Simulation summary

[HSE] substitutional In on an Hf site near the amorphous HfO2/amorphous In3GaZn2O8 interface, layer: amorphous HfO2, distance from interface 2: 5.6 Å, bonded atoms: 6 O (remark: one site in one model; a metastable level; involves a charge at which the stack's own anions bond to each other; this method missed its lab check): trap energy E_T − E_V for the +1/0 transition, with respect to the a-In3GaZn2O8 valence band = 1.52 eV, (+1/0) charge transition level below the CBM of amorphous In3GaZn2O8 = 0.75 eV, trap energy E_T − E_V for the +1/0 transition, with respect to the a-HfO2 valence band = 1.42 eV, (+1/0) charge transition level below the CBM of amorphous HfO2 = 4.13 eV
[r²SCAN] oxygen vacancy near the a-Al2O3/a-In3GaZn2O8 interface, 1.3 Å deep in a-Al2O3, measured from interface 1 (remark: one site in one model; one charge is only metastable; the defect moves or rebonds away from this site; a lower state of another sort isn't counted; a lower structure may be missing; the same calculation in HSE06 missed its lab check): trap energy E_T − E_V for the +2/+1 transition, with respect to the a-In3GaZn2O8 valence band = 2.96 eV, trap energy E_T − E_V for the +2/0 transition, with respect to the a-In3GaZn2O8 valence band = 2.37 eV